Ti₃Co₃RhAl [#20]; PET-OMat-S (machine-learned potential); isotropic shear modulus μ (Hill approximation) 74.36 GPa; modulus of elasticity (Hill average) 192.5 GPa; Poisson's ratio (Voigt–Reuss–Hill average) 0.294; longitudinal sound velocity v_l (polycrystalline) 6.055 km s⁻¹; speed of sound (shear waves, polycrystal) 3.270 km s⁻¹; Debye temperature from elastic wave velocities 457.1 K
YGa₃ [#221]; DFT-r2SCAN; mean atomic volume 19 Å³/atom